{"compound": "(001) superlattice composed of the perovskites BaTiO3 and BaSnO3", "system": "1 and 1 cation planes in turn, stress-free, space group Amm2, pseudocubic axes a ≤ b, single domain at 0 K and fixed strain", "method": "LDA", "remark": "the same calculation in r2SCAN+rVV10 missed its lab check", "εr (E ⊥ layers, between ±1 MV/cm)": 27.8, "ΔP⊥ at an out-of-plane field of 1 MV/cm [μC cm⁻²]": 2.37, "energy stored per unit volume at 1 MV/cm along the layer normal [J/cm³]": 1.19}